Computed values

orthorhombic HfTi2N2 (space group Immm) / r2SCAN+SOC (remark: doubtful: it includes the strain energy of another functional's geometry) / formation enthalpy -1.68 eV per atom